DFT results

Within r2SCAN with semicore states, an O atom (bonded to 1 In, 1 Ga and 1 Zn at 1.82 to 2.09 Å) (the higher in coupling of 2 such) in a-InGaZnO$_4$ at a low density of 5.24 g/cm³ (defect-free, melt-quenched sample 5) (remark: such values missed their lab check; a learned potential made the glass; the sign means little, as η is near 1) is found to have a ¹⁷O quadrupole coupling constant (C_Q) of 5.48 MHz.